beta-gallia [C2/m, monoclinic], Zr_Ga-Zn_Ga associate, charge 0, on the Ga site with 6 O at 1.94 to 2.07 Å, atom: O with 1 Ga at 1.83 Å, 1 Zr at 1.97 Å and 1 Zn at 2.09 Å, 2.0 Å from the defect; HSE06 ΔSCF on r²SCAN geometries (remark: such values missed their lab check); O 1s XPS chemical shift vs. the equivalent site in the defect-free crystal -0.06 eV; O 1s core-level binding energy shift relative to the average over O sites in the perfect crystal -0.29 eV
(001)-oriented monoclinic HfO2 on amorphous SiO2, O atom (bonded to 2 Si at 1.60 to 1.64 Å with an angle of 133°; 5.9 Å from the defect's centre; 2.5 Å into the amorphous SiO2 from the interface) at an O vacancy (charge 0; 3.4 Å into the amorphous SiO2 from the interface) in a stack; r²SCAN ΔSCF on HSE06 geometries (remark: atoms' shifts narrowly missed their lab check; one small model of the interface; includes this model's interface dipole); ΔBE of O 1s (reference: mean line inside monoclinic HfO2, defect absent) 1.49 eV
hydroxylated h-La2O3(0001) with 10.0 OH nm⁻², O atom (in C4H13N2OTi; bonded to H and Ti; accepting an H bond from O) of the adsorbed product of the step O-Ti(NMe2)3* + H2O → O-Ti(NMe2)2(OH)* + HNMe2 (earlier: Ti(NMe2)4 binds at O-H and loses NMe2 as HNMe2), coverage 0.83 per nm²; PBEsol ΔSCF on r²SCAN+rVV10 geometries (remark: its lab check passed, but had no case like this; one of several forms of this termination; the surface is metastable, as it has a lower form; the substrate's O line converged slowly; the product may have lower forms; a little less sure, as it converged slowly); O 1s BE shift from the substrate signal 2.57 eV
monoclinic hafnium dioxide, V_O-Sc_Hf associate, charge -1, on the O site with 4 Hf at 2.14 to 2.25 Å, atom: O with 2 Hf at 2.02 to 2.10 Å and 1 Sc at 2.06 Å, 2.1 Å from the defect; PBEsol ΔSCF on r²SCAN geometries (remark: such values missed their lab check); O 1s XPS chemical shift vs. the equivalent site in the defect-free crystal -0.56 eV; O 1s core-level binding energy shift relative to the average over O sites in the perfect crystal -0.80 eV
bilayer of a-HfO2 on top of a-Al2O3, O atom (bonded to 3 Al at 1.72 to 1.83 Å; 2.3 Å from the defect's centre; 2.6 Å into the amorphous Al2O3 from the interface) at an O vacancy (charge 0; 4.2 Å into the amorphous Al2O3 from the interface) in a stack; r²SCAN ΔSCF on HSE06 geometries (remark: atoms' shifts narrowly missed their lab check; one small model of the interface); XPS binding-energy shift of O 1s from the same atom's defect-free value 0.01 eV
metal-insulator-metal stack (amorphous ZrO2, TiN(001) electrodes, O excess of 5.2 atoms/nm²), O atom (bonded to 3 Zr at 2.07 to 2.23 Å; 0.6 Å from the defect's centre; 4.5 Å into the amorphous ZrO2 from the electrode's outer plane) at an O vacancy (3.9 Å into the amorphous ZrO2 from the electrode's outer plane) in a stack; r²SCAN ΔSCF (remark: atoms' shifts narrowly missed their lab check; one small model of the interface; includes a wider rearrangement of the stack; atoms move off their sites; the defect has rebonded away from its first site; the shift's zero is unsure by a few tenths of an eV); O 1s CLS vs. the mean BE 3–5.5 Å from the metal in defect-free a-ZrO2 0.36 eV
bare Mo(110) surface, O atom (bonded to C and Hf, and to Mo of the surface; one of 3 alike) of intact adsorbed Hf(OEt)4, coverage 0.65 per nm²; r²SCAN ΔSCF on r²SCAN+rVV10 geometries (remark: not checked against measurements); core-level O 1s binding-energy shift (relative to O bonded to C and Hf in gaseous Hf(OEt)4, a mean over 4 such atoms, after adding the adsorbate-free surface's work function) -0.56 eV; initial-state part of the O 1s shift (relative to O bonded to C and Hf in gaseous Hf(OEt)4, a mean over 4 such atoms, after adding the adsorbate-free surface's work function) 1.90 eV; final-state (screening) part of the O 1s shift (relative to O bonded to C and Hf in gaseous Hf(OEt)4, a mean over 4 such atoms, after adding the adsorbate-free surface's work function) -2.46 eV
amorphous GaZnO_x (Ga/Zn = 2/1), O atom (neighbours Ga at 1.83 Å (which has 4 O), Ga at 1.86 Å (4 O), Zn at 1.89 Å (4 O)), defect-free, quenched sample 5; LAK ΔSCF on r²SCAN geometries (remark: not checked against measurements; a learned potential made the glass); O 1s binding energy relative to the average for oxygen in the defect-free film 0.14 eV
amorphous HfO2 sandwiched between W(110) electrodes with 6.2 additional O atoms/nm², O atom (bonded to 2 W at 2.14 to 2.15 Å and 2 Hf at 2.26 to 2.40 Å; 3.1 Å from the defect's centre; 1.5 Å into the amorphous HfO2 from the electrode's outer plane) at N on O's site (1.3 Å outside the electrode's outer plane) in a stack; LAK ΔSCF on r²SCAN geometries (remark: atoms' shifts narrowly missed their lab check; one small model of the interface; the stack has a lower, rebuilt form; the shift's zero is unsure by a few tenths of an eV); O 1s CLS vs. the mean BE 3–5.5 Å from the metal in defect-free a-HfO2 -0.35 eV
bare Cu(111) surface, O atom (bonded to H and C; donating an H bond to O) of intact adsorbed 2,2,6,6-tetramethyl-3,5-heptanedione (enol), coverage 0.67 per nm²; r²SCAN ΔSCF on r²SCAN+rVV10 geometries (remark: not checked against measurements); core-level O 1s binding-energy shift (relative to O bonded to H and C in gaseous Hthd, after adding the adsorbate-free surface's work function) -0.54 eV; initial-state part of the O 1s shift (relative to O bonded to H and C in gaseous Hthd, after adding the adsorbate-free surface's work function) 1.60 eV; final-state (screening) part of the O 1s shift (relative to O bonded to H and C in gaseous Hthd, after adding the adsorbate-free surface's work function) -2.14 eV
bilayer of a-Al2O3 on top of a-In3GaZn2O8, O atom (bonded to 2 Al at 1.77 to 1.79 Å and 1 In at 2.18 Å; 2.6 Å from the defect's centre; 2.2 Å into the amorphous Al2O3 from the interface) at an O vacancy (charge +2; 1.2 Å into the amorphous Al2O3 from the interface) in a stack; r²SCAN ΔSCF on HSE06 geometries (remark: atoms' shifts narrowly missed their lab check; one small model of the interface; includes a wider rearrangement of the stack); O 1s core-level shift with respect to the mean binding energy in the interior of a-Al2O3 without the defect -0.20 eV
amorphous In-Ga-Zn-O (In:Ga:Zn = 1:2:1), O atom (neighbours Ga at 1.80 Å (which has 4 O), Zn at 1.96 Å (3 O), Ga at 2.07 Å (6 O); 2.69 Å from the defect) at an O vacancy holding two H (charge 0; as two H on metals; the missing O was bonded to 2 Ga and 1 Zn; nearest metals Ga at 1.7 Å, Zn at 2.6 Å, Ga at 2.6 Å, Ga at 3.1 Å and Ga at 3.1 Å); LAK ΔSCF on r²SCAN geometries (remark: not checked against measurements; a learned potential made the glass; includes a lasting rearrangement of the glass); O 1s binding energy relative to the average for oxygen in the defect-free film -0.43 eV
a-InGaZnO4 (low density, 4.75 g/cc), O atom (neighbours Ga at 1.87 Å (which has 4 O), In at 2.07 Å (5 O), In at 2.24 Å (6 O); 1.81 Å from the defect) at an O vacancy (charge +2; the missing O was bonded to 2 In and 1 Ga; nearest metals Ga at 2.1 Å, In at 2.3 Å, In at 3.2 Å, In at 3.2 Å and Zn at 4.0 Å); HSE06 ΔSCF on r²SCAN geometries (remark: not checked against measurements; a learned potential made the glass; includes a lasting rearrangement of the glass; without the cell's charged background, about 0.2 eV higher per unit of positive charge); O 1s binding energy relative to the average for oxygen in the defect-free film 0.42 eV
amorphous Si3N4 terminated with 4.3 F and 4.3 NH per nm², O atom (bonded to H and C, and to Si of the surface; donating an H bond to N) of intact adsorbed MeOH, coverage 0.86 per nm²; r²SCAN ΔSCF on r²SCAN+rVV10 geometries (remark: not checked against measurements; one small patch, and a learned potential made the glass; the surface is metastable, as it has a lower form); O 1s core-level shift relative to O bonded to H and C in gas-phase methanol -0.19 eV; initial-state part of the O 1s shift (relative to O bonded to H and C in gaseous MeOH) 2.00 eV; final-state (screening) part of the O 1s shift (relative to O bonded to H and C in gaseous MeOH) -2.19 eV
amorphous In-Ga-Zn-O (In:Ga:Zn = 2:3:1), O atom (of a hydroxyl; neighbours Ga at 1.91 Å (which has 5 O), In at 2.37 Å (6 O); H at 0.974 Å; 0.97 Å from the defect) at interstitial H (charge +1; as a hydroxyl; nearest metals Ga at 2.3 Å, Ga at 2.6 Å, In at 2.6 Å, In at 3.0 Å and Ga at 3.0 Å); r²SCAN ΔSCF (remark: a learned potential made the glass; without the cell's charged background, about 0.2 eV higher per unit of positive charge); O 1s binding energy relative to the average for oxygen in the defect-free film 1.14 eV
ZrO2(-111) (monoclinic, hydroxylated, bridging OH at 4.5 nm⁻²), O atom (bonded to H and C, and to Zr of the surface; donating an H bond to O) of intact adsorbed CF3COOH, coverage 0.75 per nm²; PBEsol ΔSCF on r²SCAN+rVV10 geometries (remark: not checked against measurements; at best metastable, as a reacted form is lower; a bond of the surface opens); ΔBE(O 1s) vs. O bonded to H and C in CF3COOH(g) -4.03 eV
bare (111) surface of cubic bixbyite Y2O3, O atom (in C2H5O; bonded to C, and to 2 Y of the surface) of reacted EtOH (split into C2H5O (on Y) and H (on O)), coverage 0.52 per nm²; r²SCAN ΔSCF on r²SCAN+rVV10 geometries (remark: not checked against measurements; other products may be lower); O 1s core-level shift relative to O bonded to H and C in gaseous EtOH -3.31 eV; initial-state part of the O 1s shift (relative to O bonded to H and C in gaseous EtOH) -0.82 eV; final-state (screening) part of the O 1s shift (relative to O bonded to H and C in gaseous EtOH) -2.49 eV
bilayer of a-Al2O3 on top of a-InGa3Zn2O8, O atom (bonded to 4 Al at 1.94 to 2.17 Å; 2.7 Å from the defect's centre; 2.0 Å into the amorphous Al2O3 from the interface) at an O vacancy (charge +2; 1.9 Å into the amorphous Al2O3 from the interface) in a stack; PBEsol ΔSCF on HSE06 geometries (remark: atoms' shifts narrowly missed their lab check; one small model of the interface); XPS binding-energy shift of O 1s from the same atom's defect-free value 1.07 eV; O 1s ΔBE, initial-state part (with defect minus without, same atom) 1.12 eV; O 1s ΔBE, final-state part (with defect minus without, same atom) -0.05 eV
HfO2 on Si(001), O atom (bonded to 2 Si at 1.64 to 1.74 Å with an angle of 148°; 1.7 Å from the defect's centre; 0.2 Å into the amorphous HfO2 from the interface) at a Si dangling bond (backed by two Si and one O) (charge -1; 0.1 Å into the Si from the interface) in a stack; PBEsol ΔSCF on HSE06 geometries (remark: atoms' shifts narrowly missed their lab check; one small model of the interface); O 1s core-level shift with respect to the mean binding energy in the interior of a-HfO2 without the defect 0.11 eV; oxygen 1s chemical shift excluding final-state screening, referred to the average photoemission line inside the amorphous HfO2 film without the defect 0.23 eV; core-hole relaxation contribution to the O 1s chemical shift vs. the defect-free a-HfO2 interior average -0.12 eV
bare Ti(0001) surface, O atom (in C3H7O; bonded to C, and to 3 Ti of the surface) of reacted iPrOH (split into C3H7O (on Ti) and H (on Ti)), coverage 0.84 per nm²; RPBE ΔSCF on r²SCAN+rVV10 geometries (remark: not checked against measurements; other products may be lower); core-level O 1s binding-energy shift (relative to O bonded to H and C in gaseous iPrOH, after adding the adsorbate-free surface's work function) -1.97 eV
SiO2-on-silicon system with (110) substrate orientation, added O atom (bonded to 2 Si at 1.61 to 1.62 Å with an angle of 162°; 2.0 Å into the Si from the interface) at interstitial O (charge 0; 2.0 Å into the Si from the interface) in a stack; PBEsol ΔSCF on HSE06 geometries (remark: atoms' shifts narrowly missed their lab check; one small model of the interface; includes this model's interface dipole); O 1s core-level shift with respect to the mean binding energy in the interior of a-SiO2 without the defect -1.34 eV; oxygen 1s chemical shift excluding final-state screening, referred to the average photoemission line inside the amorphous SiO2 film without the defect 0.01 eV; core-hole relaxation contribution to the O 1s chemical shift vs. the defect-free a-SiO2 interior average -1.35 eV
SiO2/strained-Si0.75Ge0.25(110) (in-plane lattice constant of Si), O atom (bonded to 1 B at 1.36 Å and 1 Si at 1.63 Å with an angle of 141°; bonded to the added B; 1.7 Å into the amorphous SiO2 from the interface) at a Si dangling bond (backed by two O and one Si) with B in place of the Si (charge 0; 1.1 Å into the amorphous SiO2 from the interface) in a stack; HSE06 ΔSCF (remark: atoms' shifts narrowly missed their lab check; one small model of the interface); O 1s core-level shift with respect to the mean binding energy in the interior of a-SiO2 without the defect -0.35 eV
SiO2 on the {0001} faces of 4H-SiC, O atom (bonded to 1 H at 1.02 Å and 2 Si at 1.76 to 1.81 Å; bonded to the added H; 2.7 Å into the amorphous SiO2 from the interface at the Si face (0001) of 4H-SiC) at an O vacancy with added 2 H (charge +2; 1.2 Å into the amorphous SiO2 from the interface at the Si face (0001) of 4H-SiC) in a stack; HSE06 ΔSCF (remark: atoms' shifts narrowly missed their lab check; one small model of the interface; the passivant doesn't stay bonded at the defect); XPS binding-energy shift of O 1s from the same atom's defect-free value 2.87 eV
amorphous Ga-Zn oxide (Ga:Zn = 1:5), O atom (neighbours Ga at 1.86 Å (which has 4 O), Zn at 2.00 Å (4 O), Zn at 2.01 Å (2 O), Zn at 2.31 Å (4 O); 2.87 Å from the defect) at an O vacancy with one H 2.3 Å away (charge -1; as H on metal; the missing O was bonded to 1 Ga and 3 Zn; the metals nearest to the vacant site are Zn at 1.3 Å, Ga at 1.5 Å, Zn at 2.0 Å, Zn at 2.4 Å and Zn at 3.5 Å); LAK ΔSCF on r²SCAN geometries (remark: not checked against measurements; a learned potential made the glass; metals trap two of the electrons, and in HSE06 such forms are almost never as stable as charge +1; without the cell's charged background, about 0.2 eV higher per unit of positive charge); O 1s binding energy relative to the average for oxygen in the defect-free film 0.25 eV